First-principles data

With GGA-PBEsol, we obtain for GaAlO$_3$ (space group Cm) (under uniaxial strain of -0.8% in the [001] direction) a maximum first-shell bond length around gallium of 2.043 Å and an average Poisson strain of 0.260 %.